According to rev-vdW-DF2, SnPdSe<sub>4</sub> [#12] (started as C2/m) (remark: without LO-TO splitting) has a highest zone-center phonon frequency of 236 cm⁻¹.
According to SevenNet-0+D3(BJ) (machine-learned potential), GeAs<sub>2</sub>O<sub>7</sub> [#176] (remark: without LO-TO splitting) has a highest zone-center phonon frequency of 1016 cm⁻¹.
At the GGA-PBEsol level, Ag<sub>3</sub>TeS<sub>3</sub>F [#160] (remark: without LO-TO splitting) shows a highest zone-center phonon frequency of 355 cm⁻¹.
According to GGA-PBEsol, AsInS<sub>2</sub> [#160] (remark: without LO-TO splitting) has a highest zone-center phonon frequency of 280 cm⁻¹.
At the SevenNet-0 (machine-learned potential) level, Ni<sub>3</sub>YB<sub>2</sub> [#191] (remark: without LO-TO splitting) shows a highest zone-center phonon frequency of 544 cm⁻¹.
At the PET-MAD-S 1.6 (machine-learned potential) level, Ag2CdSiS2Se2 [C2] (remark: without LO-TO splitting) shows a highest zone-center phonon frequency of 482 cm⁻¹.
According to PET-OMAD-S (machine-learned potential), Mg3BeZn2S6 [Cm] (remark: without LO-TO splitting) has a highest zone-center phonon frequency of 517 cm⁻¹.
At the PET-OMat-S (machine-learned potential) level, Al<sub>4</sub>NiPtAgRu [#47] (remark: without LO-TO splitting) shows a highest zone-center phonon frequency of 395 cm⁻¹.